Relaxed structures from a DFT study of aniline adsorbed on chlorinated α-Al2O3(0001), with 5.1 terminal Cl and 5.1 bridging OH per nm²

They can include metastable forms and reference structures, such as a clean host or a free molecule. Learned potentials proposed many of the starting structures, and made any amorphous part.

A slab (Al56C6Cl14H21NO84), relaxed in r2SCAN+rVV10 with the first 49 atoms held:
182
Lattice="12.5758 0 0 -6.2879 10.891 0 0 0 33" pbc="T T F"
Cl 7.958 1.451 5
Cl 3.473 2.996 5
Cl -1.035 4.543 5
Cl 7.07 6.114 5
Cl 2.557 7.667 5
Cl -1.926 9.218 5
Cl 6.163 10.778 5.001
H 1.761 1.189 6.833
H 9.84 2.751 6.829
H 5.354 4.301 6.833
H 0.86 5.86 6.831
H -3.632 7.416 6.831
H 4.453 8.972 6.831
H -0.038 10.528 6.832
Al 7.937 1.525 7.087
Al 3.446 3.079 7.087
Al -1.046 4.635 7.087
Al 7.04 6.192 7.087
Al 2.547 7.748 7.087
Al -1.944 9.303 7.087
Al 6.141 10.86 7.087
O 1.212 1.088 7.631
O 9.296 2.645 7.631
O 4.805 4.2 7.631
O 0.312 5.756 7.629
O -4.177 7.312 7.631
O 3.905 8.868 7.629
O -0.585 10.424 7.63
O 10.987 0.624 7.8
O 3.785 1.535 7.829
O 6.496 2.179 7.801
O -0.706 3.09 7.828
O 2.005 3.735 7.8
O 7.378 4.646 7.828
O -2.487 5.291 7.801
O 2.886 6.202 7.827
O 5.598 6.847 7.8
O -1.605 7.758 7.828
O 1.106 8.403 7.801
O 6.479 9.314 7.828
O -3.385 9.959 7.801
O 1.988 10.87 7.827
Al 5.338 1.126 8.641
Al 0.847 2.682 8.64
Al 8.931 4.238 8.641
Al 4.44 5.794 8.639
Al -0.051 7.349 8.64
Al -4.543 8.906 8.641
Al 3.542 10.462 8.64
Al 2.736 0.519 8.986
Al 10.817 2.078 8.984
Al 6.327 3.631 8.986
Al 1.836 5.19 8.987
Al -2.654 6.744 8.987
Al 5.428 8.299 8.985
Al 0.938 9.854 8.987
O 4.309 0.075 9.882
O 6.745 0.545 9.911
O 9.608 0.966 9.921
O -0.186 1.639 9.878
O 2.254 2.103 9.91
O 5.119 2.52 9.92
O 7.9 3.192 9.88
O 10.341 3.66 9.914
O 0.626 4.076 9.925
O 3.408 4.746 9.88
O 5.848 5.213 9.913
O 8.711 5.631 9.927
O -1.081 6.301 9.881
O 1.358 6.768 9.916
O 4.219 7.184 9.923
O 7.002 7.856 9.88
O -3.138 8.325 9.91
O -0.27 8.742 9.925
O 2.51 9.414 9.878
O 4.948 9.883 9.907
O -4.762 10.301 9.919
Al 12.56 0.005 10.724
Al 8.069 1.558 10.733
Al 3.581 3.113 10.728
Al -0.911 4.674 10.739
Al 7.171 6.226 10.738
Al 2.681 7.784 10.743
Al -1.808 9.333 10.742
Al 5.413 1.016 11.247
Al 0.914 2.593 11.242
Al 9 4.144 11.243
Al 4.505 5.697 11.243
Al -4.47 8.806 11.24
Al 3.603 10.367 11.244
Al 0.02 7.258 11.258
O 3.869 1.621 12.048
O -1.537 7.85 12.044
O 6.565 9.405 12.041
O 8.352 0.067 12.056
O 11.223 0.494 12.062
O 1.087 0.961 12.094
O 6.73 2.042 12.065
O 9.17 2.519 12.099
O -0.62 3.188 12.072
O 2.237 3.601 12.074
O 4.685 4.066 12.099
O 7.463 4.739 12.069
O -2.252 5.158 12.074
O 0.195 5.623 12.111
O 2.974 6.292 12.074
O 5.834 6.707 12.07
O 8.275 7.178 12.113
O 1.347 8.261 12.077
O 3.786 8.728 12.084
O -3.151 9.819 12.068
O -0.704 10.283 12.117
Al 2.663 0.506 12.981
Al 10.737 2.08 13.002
Al 6.254 3.622 13.002
Al 1.763 5.195 13.02
Al -2.719 6.742 13.008
Al 5.35 8.295 12.973
Al 0.868 9.824 13.051
Al 8.128 1.454 13.322
Al 3.652 3.013 13.314
Al -0.848 4.608 13.341
Al 7.244 6.133 13.343
Al -1.731 9.226 13.345
Al 6.336 10.802 13.311
Al 2.747 7.705 13.351
O 9.681 1.067 14.136
O 5.196 2.606 14.15
O 5.189 9.741 14.15
O -4.689 10.403 14.137
O 6.975 0.416 14.196
O 2.499 1.962 14.171
O -1.991 3.543 14.199
O 0.699 4.165 14.185
O 6.084 5.086 14.202
O 8.797 5.722 14.18
O 1.613 6.64 14.223
O 4.314 7.282 14.16
O -2.915 8.201 14.2
O -0.209 8.773 14.154
O 7.758 3.056 14.328
O 3.282 4.594 14.328
O -1.205 6.226 14.336
O 6.873 7.729 14.35
O 2.408 9.305 14.327
O -0.323 1.483 14.361
O -2.11 10.83 14.353
Al 5.529 1.062 14.899
Al 1.043 2.588 14.853
Al 9.119 4.159 14.891
Al 4.621 5.727 14.877
Al -4.366 8.864 14.872
Al 3.754 10.414 14.866
H 7.233 2.94 15.139
H -1.818 6.111 15.079
Al 0.246 7.324 15.104
H 6.276 7.666 15.114
H -2.666 10.737 15.145
H 11.739 1.32 15.177
H 2.788 4.438 15.15
H 1.903 9.133 15.207
H 0.122 5 16.237
N 0.228 5.947 16.609
Cl 1.057 8.667 16.762
H 1.208 5.99 16.901
Cl 4.092 10.728 16.918
Cl 5.435 1.193 16.988
Cl 1.071 2.662 16.962
Cl 8.994 4.092 16.984
Cl 4.397 5.728 16.973
H -1.975 7.479 16.957
Cl -4.449 9.042 16.964
C -0.583 6.069 17.821
C -1.702 6.883 17.826
H 0.662 4.724 18.935
C -0.222 5.349 18.952
C -2.484 6.963 18.972
H -3.361 7.595 18.973
C -1.006 5.433 20.093
C -2.139 6.236 20.102
H -0.728 4.869 20.975
H -2.752 6.3 20.992

A slab (Al56C6Cl14H21NO84), relaxed in r2SCAN+rVV10 with the first 49 atoms held:
182
Lattice="12.5758 0 0 -6.2879 10.891 0 0 0 33" pbc="T T F"
Cl 7.958 1.451 5
Cl 3.473 2.996 5
Cl -1.035 4.543 5
Cl 7.07 6.114 5
Cl 2.557 7.667 5
Cl -1.926 9.218 5
Cl 6.163 10.778 5.001
H 1.761 1.189 6.833
H 9.84 2.751 6.829
H 5.354 4.301 6.833
H 0.86 5.86 6.831
H -3.632 7.416 6.831
H 4.453 8.972 6.831
H -0.038 10.528 6.832
Al 7.937 1.525 7.087
Al 3.446 3.079 7.087
Al -1.046 4.635 7.087
Al 7.04 6.192 7.087
Al 2.547 7.748 7.087
Al -1.944 9.303 7.087
Al 6.141 10.86 7.087
O 1.212 1.088 7.631
O 9.296 2.645 7.631
O 4.805 4.2 7.631
O 0.312 5.756 7.629
O -4.177 7.312 7.631
O 3.905 8.868 7.629
O -0.585 10.424 7.63
O 10.987 0.624 7.8
O 3.785 1.535 7.829
O 6.496 2.179 7.801
O -0.706 3.09 7.828
O 2.005 3.735 7.8
O 7.378 4.646 7.828
O -2.487 5.291 7.801
O 2.886 6.202 7.827
O 5.598 6.847 7.8
O -1.605 7.758 7.828
O 1.106 8.403 7.801
O 6.479 9.314 7.828
O -3.385 9.959 7.801
O 1.988 10.87 7.827
Al 5.338 1.126 8.641
Al 0.847 2.682 8.64
Al 8.931 4.238 8.641
Al 4.44 5.794 8.639
Al -0.051 7.349 8.64
Al -4.543 8.906 8.641
Al 3.542 10.462 8.64
Al 2.736 0.52 8.986
Al 10.819 2.078 8.985
Al 6.327 3.631 8.985
Al 1.837 5.189 8.988
Al -2.653 6.744 8.986
Al 5.428 8.299 8.985
Al 0.938 9.854 8.987
O 4.308 0.077 9.883
O 6.745 0.546 9.911
O 9.61 0.966 9.921
O -0.184 1.636 9.878
O 2.256 2.102 9.914
O 5.118 2.521 9.922
O 7.9 3.191 9.878
O 10.342 3.66 9.913
O 0.627 4.073 9.923
O 3.409 4.745 9.882
O 5.847 5.212 9.913
O 8.711 5.633 9.924
O -1.082 6.303 9.88
O 1.358 6.771 9.915
O 4.218 7.184 9.922
O 7.003 7.856 9.879
O -3.134 8.324 9.913
O -0.271 8.743 9.924
O 2.51 9.415 9.878
O 4.949 9.882 9.908
O -4.762 10.3 9.921
Al 12.56 0.004 10.728
Al 8.071 1.559 10.732
Al 3.581 3.114 10.737
Al -0.908 4.674 10.739
Al 7.17 6.225 10.734
Al 2.681 7.787 10.743
Al -1.806 9.336 10.737
Al 5.412 1.021 11.246
Al 0.916 2.591 11.245
Al 9.003 4.145 11.241
Al 4.502 5.698 11.246
Al -4.472 8.806 11.239
Al 3.605 10.364 11.245
Al 0.025 7.253 11.256
O 6.566 9.402 12.05
O 8.354 0.07 12.058
O 11.224 0.49 12.065
O 1.088 0.956 12.097
O 3.874 1.628 12.056
O 6.728 2.047 12.067
O 9.171 2.519 12.097
O -0.622 3.179 12.07
O 2.24 3.602 12.077
O 4.681 4.067 12.108
O 7.466 4.74 12.059
O -2.251 5.156 12.074
O 0.189 5.607 12.088
O 2.966 6.291 12.068
O 5.835 6.71 12.067
O 8.279 7.18 12.111
O -1.519 7.848 12.064
O 1.339 8.271 12.077
O 3.782 8.725 12.082
O -3.149 9.818 12.067
O -0.701 10.287 12.116
Al 2.664 0.513 12.98
Al 10.74 2.076 13.003
Al 6.253 3.626 12.998
Al 1.747 5.195 13.015
Al -2.714 6.734 12.999
Al 5.339 8.29 12.983
Al 0.878 9.838 13.055
Al 8.133 1.466 13.32
Al 3.646 3.026 13.335
Al -0.833 4.588 13.345
Al 7.247 6.131 13.332
Al 2.728 7.687 13.349
Al -1.729 9.238 13.334
Al 6.337 10.8 13.318
O 9.682 1.065 14.133
O -4.687 10.397 14.149
O 6.983 0.434 14.196
O 2.497 1.96 14.174
O 5.197 2.611 14.177
O -1.995 3.537 14.198
O 0.712 4.148 14.173
O 6.088 5.082 14.176
O 8.806 5.729 14.17
O 1.532 6.641 14.175
O 4.295 7.27 14.156
O -2.902 8.196 14.194
O -0.206 8.851 14.199
O 5.191 9.738 14.158
O 7.764 3.065 14.324
O 2.414 9.298 14.324
O -2.129 10.841 14.323
O -0.317 1.483 14.369
O 3.281 4.615 14.368
O -1.149 6.17 14.355
O 6.868 7.717 14.356
Al 5.522 1.05 14.884
Al 1.049 2.594 14.879
Al 9.12 4.168 14.886
Al 4.646 5.731 14.895
Al -4.368 8.849 14.856
Al 3.753 10.416 14.866
H 7.217 2.97 15.122
H -1.746 6.011 15.099
Al 0.188 7.384 15.102
H 6.306 7.614 15.144
H -2.695 10.768 15.111
H 11.741 1.32 15.183
H 2.732 4.499 15.162
H 2.028 8.989 15.22
H -2.155 7.709 16.273
N -1.186 7.681 16.603
Cl 1.625 8.026 16.752
H -0.98 8.658 16.824
Cl 4.065 10.752 16.92
Cl 5.385 0.926 16.983
Cl 1.132 2.631 16.98
Cl 8.953 4.19 16.976
H -0.273 5.174 16.97
Cl 4.729 5.781 16.987
Cl -4.339 8.905 16.965
C -0.648 5.645 17.876
C -1.138 6.939 17.862
C -1.589 7.544 19.027
H -1.961 8.562 18.999
H -0.247 3.922 19.077
C -0.624 4.935 19.07
C -1.08 5.528 20.239
C -1.558 6.833 20.218
H -1.907 7.301 21.13
H -1.058 4.974 21.169

A slab (Al56C6Cl14H21NO84), relaxed in r2SCAN+rVV10 with the first 49 atoms held:
182
Lattice="12.5758 0 0 -6.2879 10.891 0 0 0 33" pbc="T T F"
Cl 7.958 1.451 5
Cl 3.473 2.996 5
Cl -1.035 4.543 5
Cl 7.07 6.114 5
Cl 2.557 7.667 5
Cl -1.926 9.218 5
Cl 6.163 10.778 5.001
H 1.761 1.189 6.833
H 9.84 2.751 6.829
H 5.354 4.301 6.833
H 0.86 5.86 6.831
H -3.632 7.416 6.831
H 4.453 8.972 6.831
H -0.038 10.528 6.832
Al 7.937 1.525 7.087
Al 3.446 3.079 7.087
Al -1.046 4.635 7.087
Al 7.04 6.192 7.087
Al 2.547 7.748 7.087
Al -1.944 9.303 7.087
Al 6.141 10.86 7.087
O 1.212 1.088 7.631
O 9.296 2.645 7.631
O 4.805 4.2 7.631
O 0.312 5.756 7.629
O -4.177 7.312 7.631
O 3.905 8.868 7.629
O -0.585 10.424 7.63
O 10.987 0.624 7.8
O 3.785 1.535 7.829
O 6.496 2.179 7.801
O -0.706 3.09 7.828
O 2.005 3.735 7.8
O 7.378 4.646 7.828
O -2.487 5.291 7.801
O 2.886 6.202 7.827
O 5.598 6.847 7.8
O -1.605 7.758 7.828
O 1.106 8.403 7.801
O 6.479 9.314 7.828
O -3.385 9.959 7.801
O 1.988 10.87 7.827
Al 5.338 1.126 8.641
Al 0.847 2.682 8.64
Al 8.931 4.238 8.641
Al 4.44 5.794 8.639
Al -0.051 7.349 8.64
Al -4.543 8.906 8.641
Al 3.542 10.462 8.64
Al 2.735 0.523 8.987
Al 10.819 2.079 8.984
Al 6.323 3.633 8.986
Al 1.838 5.187 8.989
Al -2.654 6.743 8.987
Al 5.428 8.3 8.984
Al 0.938 9.854 8.986
O 4.306 0.076 9.883
O 6.746 0.544 9.915
O 9.608 0.966 9.924
O -0.185 1.635 9.88
O 2.256 2.099 9.912
O 5.116 2.512 9.921
O 7.899 3.191 9.881
O 10.34 3.66 9.914
O 0.626 4.076 9.919
O 3.408 4.746 9.878
O 5.849 5.218 9.905
O 8.71 5.633 9.924
O -1.082 6.301 9.885
O 1.354 6.77 9.91
O 4.221 7.192 9.918
O 7.002 7.86 9.881
O -3.135 8.324 9.915
O -0.271 8.744 9.924
O 2.511 9.415 9.881
O 4.95 9.884 9.911
O -4.763 10.299 9.926
Al 12.562 0.007 10.733
Al 8.068 1.56 10.732
Al -0.903 4.673 10.741
Al 7.167 6.227 10.734
Al 2.682 7.777 10.735
Al -1.807 9.335 10.733
Al 3.579 3.115 10.752
Al 5.4 1.034 11.243
Al 0.919 2.594 11.242
Al 9.002 4.146 11.24
Al 4.498 5.694 11.242
Al -4.476 8.811 11.244
Al 3.61 10.368 11.239
Al 0.027 7.235 11.257
O 2.966 6.313 12.047
O 8.36 0.074 12.062
O 11.222 0.491 12.071
O 1.088 0.958 12.104
O 3.875 1.627 12.08
O 6.731 2.04 12.075
O 9.172 2.514 12.103
O -0.626 3.184 12.056
O 2.228 3.582 12.069
O 4.702 4.046 12.053
O 7.464 4.74 12.057
O -2.254 5.161 12.072
O 0.205 5.62 12.128
O 5.829 6.712 12.069
O 8.267 7.182 12.107
O -1.519 7.848 12.064
O 1.337 8.277 12.071
O 3.782 8.749 12.102
O 6.561 9.405 12.063
O -3.149 9.823 12.073
O -0.71 10.294 12.112
Al 2.661 0.526 12.993
Al 10.749 2.079 12.993
Al 6.241 3.631 12.977
Al -2.74 6.738 12.995
Al 5.345 8.294 12.998
Al 0.863 9.849 12.995
Al 1.831 5.153 13.121
Al 8.143 1.47 13.329
Al -0.842 4.59 13.327
Al 7.223 6.129 13.338
Al 2.743 7.693 13.322
Al -1.748 9.239 13.329
Al -6.231 10.807 13.331
Al 3.633 3.077 13.37
O 6.993 0.416 14.194
O 9.696 1.064 14.163
O 2.506 1.954 14.215
O 5.206 2.615 14.18
O -2.006 3.534 14.181
O 0.66 4.182 14.198
O 3.253 4.605 14.236
O 6.062 5.075 14.173
O 8.782 5.727 14.166
O 1.591 6.675 14.208
O 4.291 7.289 14.153
O -2.906 8.194 14.187
O -0.198 8.846 14.174
O 5.193 9.758 14.193
O -4.681 10.389 14.157
O -0.297 1.521 14.337
O 7.771 3.062 14.342
O 2.381 9.296 14.341
O -1.227 6.183 14.356
O 6.864 7.715 14.367
O -2.109 10.826 14.364
Al 4.518 5.662 14.776
Al 5.531 1.054 14.85
Al 1.074 2.657 14.872
Al 9.123 4.176 14.88
Al 0.135 7.291 14.889
Al -4.359 8.839 14.883
Al 3.741 10.403 14.882
H 11.726 1.421 15.129
H 7.186 2.984 15.112
H -1.791 6.087 15.142
H 6.288 7.572 15.138
H 1.834 9.181 15.136
H -2.68 10.715 15.143
Cl 4.76 5.95 16.916
Cl 5.544 1.054 16.993
Cl 0.838 2.532 17.003
Cl 9.074 4.223 16.985
Cl 0.089 7.339 17.003
Cl -4.313 8.97 16.985
Cl 3.684 10.453 16.985
H 2.789 3.035 17.621
H 4.055 4.148 17.61
H 4.281 2.61 18.221
N 3.608 3.38 18.159
H 1.894 5.361 18.524
C 3.166 3.895 19.454
C 2.259 4.942 19.455
H 4.367 2.517 20.583
C 3.657 3.336 20.619
C 1.83 5.442 20.676
H 1.122 6.26 20.694
C 3.219 3.847 21.835
C 2.309 4.896 21.862
H 3.591 3.422 22.758
H 1.971 5.29 22.812

A slab (Al56C6Cl14H21NO84), relaxed in r2SCAN+rVV10 with the first 49 atoms held:
182
Lattice="12.5758 0 0 -6.2879 10.891 0 0 0 33" pbc="T T F"
Cl 7.958 1.451 5
Cl 3.473 2.996 5
Cl -1.035 4.543 5
Cl 7.07 6.114 5
Cl 2.557 7.667 5
Cl -1.926 9.218 5
Cl 6.163 10.778 5.001
H 1.761 1.189 6.833
H 9.84 2.751 6.829
H 5.354 4.301 6.833
H 0.86 5.86 6.831
H -3.632 7.416 6.831
H 4.453 8.972 6.831
H -0.038 10.528 6.832
Al 7.937 1.525 7.087
Al 3.446 3.079 7.087
Al -1.046 4.635 7.087
Al 7.04 6.192 7.087
Al 2.547 7.748 7.087
Al -1.944 9.303 7.087
Al 6.141 10.86 7.087
O 1.212 1.088 7.631
O 9.296 2.645 7.631
O 4.805 4.2 7.631
O 0.312 5.756 7.629
O -4.177 7.312 7.631
O 3.905 8.868 7.629
O -0.585 10.424 7.63
O 10.987 0.624 7.8
O 3.785 1.535 7.829
O 6.496 2.179 7.801
O -0.706 3.09 7.828
O 2.005 3.735 7.8
O 7.378 4.646 7.828
O -2.487 5.291 7.801
O 2.886 6.202 7.827
O 5.598 6.847 7.8
O -1.605 7.758 7.828
O 1.106 8.403 7.801
O 6.479 9.314 7.828
O -3.385 9.959 7.801
O 1.988 10.87 7.827
Al 5.338 1.126 8.641
Al 0.847 2.682 8.64
Al 8.931 4.238 8.641
Al 4.44 5.794 8.639
Al -0.051 7.349 8.64
Al -4.543 8.906 8.641
Al 3.542 10.462 8.64
Al 2.731 0.521 8.986
Al 10.82 2.076 8.989
Al 6.329 3.631 8.988
Al 1.835 5.187 8.985
Al -2.655 6.743 8.987
Al 5.429 8.302 8.985
Al 0.938 9.857 8.985
O 4.308 0.079 9.88
O 6.748 0.547 9.916
O 9.607 0.966 9.921
O -0.187 1.636 9.879
O 2.255 2.107 9.903
O 5.119 2.522 9.923
O 7.902 3.189 9.888
O 10.337 3.658 9.915
O 0.626 4.08 9.922
O 3.408 4.748 9.879
O 5.848 5.213 9.914
O 8.712 5.631 9.924
O -1.083 6.302 9.885
O 1.357 6.771 9.913
O 4.219 7.186 9.924
O 7.001 7.856 9.879
O -3.134 8.324 9.914
O -0.271 8.744 9.924
O 2.509 9.415 9.88
O 4.949 9.88 9.909
O -4.764 10.293 9.918
Al 8.08 1.559 10.743
Al 3.573 3.114 10.73
Al -0.912 4.665 10.742
Al 7.176 6.226 10.728
Al 2.681 7.786 10.735
Al -1.812 9.339 10.734
Al 12.561 0.003 10.751
Al 5.411 1.032 11.24
Al 0.901 2.585 11.243
Al 4.504 5.7 11.241
Al 0.017 7.255 11.242
Al -4.48 8.817 11.241
Al 3.616 10.371 11.243
Al 9.01 4.123 11.258
O 1.106 0.939 12.048
O 3.872 1.628 12.05
O 8.362 0.073 12.061
O 11.207 0.474 12.07
O 6.733 2.048 12.071
O 9.192 2.511 12.146
O -0.631 3.202 12.06
O 2.234 3.6 12.068
O 4.674 4.071 12.102
O 7.464 4.737 12.064
O -2.259 5.162 12.081
O 0.188 5.634 12.111
O 2.967 6.291 12.064
O 5.833 6.712 12.069
O 8.271 7.185 12.102
O -1.519 7.855 12.063
O 1.341 8.269 12.073
O 3.782 8.733 12.1
O 6.567 9.409 12.065
O -3.144 9.822 12.069
O -0.708 10.294 12.106
Al 2.647 0.518 12.967
Al 6.241 3.628 12.985
Al 1.753 5.177 13.006
Al -2.733 6.749 12.987
Al 5.359 8.307 12.989
Al 0.868 9.854 12.995
Al 10.816 2.036 13.129
Al 8.145 1.47 13.333
Al 3.634 3.016 13.33
Al -0.85 4.58 13.336
Al 7.225 6.141 13.323
Al 2.754 7.691 13.332
Al -1.74 9.253 13.338
Al -6.243 10.856 13.368
O 6.977 0.418 14.178
O 9.644 1.067 14.225
O -0.341 1.495 14.237
O 2.479 1.959 14.162
O 5.192 2.615 14.156
O -2.004 3.565 14.246
O 0.698 4.167 14.169
O 6.08 5.082 14.184
O 8.778 5.75 14.162
O 1.6 6.643 14.196
O 4.304 7.274 14.157
O -2.895 8.199 14.191
O -0.184 8.841 14.168
O 5.203 9.73 14.194
O -4.669 10.394 14.152
O -1.216 6.187 14.34
O 2.401 9.297 14.338
O 7.752 3.065 14.366
O 3.271 4.602 14.358
O 6.873 7.723 14.351
O -2.101 10.841 14.366
Al 0.942 2.531 14.781
Al 5.537 1.069 14.882
Al 9.092 4.196 14.85
Al 4.626 5.724 14.883
Al 0.148 7.289 14.884
Al -4.352 8.848 14.873
Al 3.782 10.418 14.878
H 7.168 2.977 15.138
H 2.706 4.455 15.136
H -1.777 6.1 15.128
H 6.304 7.629 15.134
H 1.846 9.202 15.129
H -2.707 10.769 15.121
Cl 1.243 2.719 16.924
Cl 5.602 1.2 16.984
Cl 8.938 4.367 16.985
Cl 4.639 5.805 16.986
Cl 0.07 7.307 16.988
Cl -4.404 8.921 16.983
Cl 3.623 10.213 17.009
H -0.696 2.334 17.525
H 10.613 1.228 17.554
H 10.3 2.862 17.729
N 10.965 2.111 17.973
H 0.103 0.49 19.177
C 11.131 1.962 19.416
C -0.498 1.061 19.877
H 9.612 3.409 19.878
C 10.345 2.713 20.272
C -0.337 0.915 21.248
H 0.4 0.217 21.626
C 10.517 2.556 21.642
C 11.461 1.66 22.127
H 9.912 3.136 22.325
H 11.593 1.542 23.195

A slab (Al56C6Cl14H21NO84), relaxed in r2SCAN+rVV10 with the first 49 atoms held:
182
Lattice="12.5758 0 0 -6.2879 10.891 0 0 0 33" pbc="T T F"
Cl 7.958 1.451 5
Cl 3.473 2.996 5
Cl -1.035 4.543 5
Cl 7.07 6.114 5
Cl 2.557 7.667 5
Cl -1.926 9.218 5
Cl 6.163 10.778 5.001
H 1.761 1.189 6.833
H 9.84 2.751 6.829
H 5.354 4.301 6.833
H 0.86 5.86 6.831
H -3.632 7.416 6.831
H 4.453 8.972 6.831
H -0.038 10.528 6.832
Al 7.937 1.525 7.087
Al 3.446 3.079 7.087
Al -1.046 4.635 7.087
Al 7.04 6.192 7.087
Al 2.547 7.748 7.087
Al -1.944 9.303 7.087
Al 6.141 10.86 7.087
O 1.212 1.088 7.631
O 9.296 2.645 7.631
O 4.805 4.2 7.631
O 0.312 5.756 7.629
O -4.177 7.312 7.631
O 3.905 8.868 7.629
O -0.585 10.424 7.63
O 10.987 0.624 7.8
O 3.785 1.535 7.829
O 6.496 2.179 7.801
O -0.706 3.09 7.828
O 2.005 3.735 7.8
O 7.378 4.646 7.828
O -2.487 5.291 7.801
O 2.886 6.202 7.827
O 5.598 6.847 7.8
O -1.605 7.758 7.828
O 1.106 8.403 7.801
O 6.479 9.314 7.828
O -3.385 9.959 7.801
O 1.988 10.87 7.827
Al 5.338 1.126 8.641
Al 0.847 2.682 8.64
Al 8.931 4.238 8.641
Al 4.44 5.794 8.639
Al -0.051 7.349 8.64
Al -4.543 8.906 8.641
Al 3.542 10.462 8.64
Al 2.736 0.519 8.988
Al 10.817 2.076 8.984
Al 6.328 3.631 8.988
Al 1.837 5.19 8.985
Al -2.655 6.745 8.985
Al 5.426 8.3 8.985
Al 0.939 9.855 8.989
O 4.31 0.077 9.889
O 6.744 0.547 9.915
O 9.608 0.968 9.922
O -0.185 1.636 9.88
O 2.255 2.101 9.914
O 5.12 2.519 9.924
O 7.9 3.19 9.885
O 10.339 3.66 9.913
O 0.626 4.075 9.924
O 3.408 4.744 9.878
O 5.849 5.212 9.913
O 8.711 5.633 9.925
O -1.084 6.303 9.88
O 1.356 6.768 9.909
O 4.219 7.181 9.917
O 7.003 7.858 9.879
O -3.133 8.327 9.916
O -0.273 8.745 9.922
O 2.508 9.416 9.879
O 4.949 9.886 9.903
O -4.762 10.301 9.923
Al 12.556 0.002 10.73
Al 8.07 1.554 10.742
Al 3.583 3.114 10.729
Al -0.913 4.674 10.734
Al 7.171 6.228 10.734
Al -1.801 9.338 10.744
Al 2.68 7.782 10.751
Al 0.911 2.588 11.241
Al 9 4.143 11.242
Al 4.503 5.705 11.24
Al 0.023 7.26 11.243
Al -4.47 8.811 11.24
Al 3.596 10.364 11.243
Al 5.417 1.011 11.258
O 3.801 8.718 12.047
O 6.568 9.408 12.049
O 8.351 0.09 12.059
O 11.217 0.488 12.068
O 1.081 0.959 12.102
O 3.871 1.625 12.065
O 6.724 2.05 12.082
O 9.17 2.522 12.11
O -0.626 3.179 12.064
O 2.24 3.6 12.068
O 4.678 4.073 12.102
O 7.463 4.743 12.063
O -2.252 5.157 12.072
O 0.189 5.621 12.1
O 2.974 6.297 12.064
O 5.838 6.71 12.068
O 8.275 7.182 12.106
O -1.518 7.852 12.061
O 1.327 8.253 12.07
O -3.147 9.828 12.071
O -0.688 10.29 12.146
Al 2.649 0.516 12.986
Al 10.736 2.065 13.006
Al 6.249 3.637 12.988
Al 1.766 5.195 12.988
Al -2.725 6.742 12.995
Al 5.343 8.297 12.966
Al 0.935 9.815 13.13
Al 8.133 1.468 13.336
Al 3.633 3.029 13.323
Al -0.839 4.578 13.331
Al 7.243 6.141 13.338
Al -1.736 9.25 13.334
Al 6.329 10.796 13.329
Al 2.74 7.745 13.368
O 6.979 0.453 14.246
O 9.68 1.055 14.167
O 2.487 1.97 14.184
O 5.186 2.637 14.164
O -1.993 3.531 14.195
O 0.711 4.163 14.156
O 6.087 5.088 14.192
O 8.799 5.73 14.167
O 1.61 6.618 14.193
O 4.314 7.283 14.151
O -2.903 8.197 14.178
O -0.236 8.845 14.226
O 2.355 9.275 14.238
O 5.176 9.737 14.16
O -4.688 10.394 14.155
O 7.767 3.076 14.34
O -1.194 6.185 14.334
O -0.321 1.489 14.358
O 3.281 4.612 14.352
O 6.882 7.729 14.364
O -2.127 10.844 14.367
Al 3.64 10.312 14.779
Al 5.501 1.084 14.855
Al 1.033 2.612 14.883
Al 9.131 4.177 14.883
Al 4.63 5.737 14.873
Al 0.188 7.303 14.874
Al -4.344 8.848 14.882
H 11.69 1.341 15.138
H 7.207 2.987 15.129
H 2.711 4.517 15.134
H -1.747 6.091 15.127
H 6.276 7.659 15.12
H -2.712 10.755 15.14
Cl 3.951 10.509 16.918
Cl 5.351 1.254 16.99
Cl 1.05 2.699 16.985
Cl 9.055 4.196 16.988
Cl 4.575 5.817 16.983
Cl 0.023 7.096 17.003
Cl -4.281 8.978 16.983
H 0.725 9.031 17.465
H 1.996 10.136 17.463
H 0.431 10.645 17.787
N 1.103 9.877 17.933
H 2.732 8.016 18.87
C 1.35 9.593 19.344
C 2.239 8.577 19.656
H 6.299 0.232 20.034
C 0.701 10.335 20.314
C 2.481 8.3 20.994
H 3.173 7.51 21.257
C 0.954 10.047 21.649
C 1.841 9.033 21.987
H 0.455 10.617 22.422
H 2.034 8.812 23.029
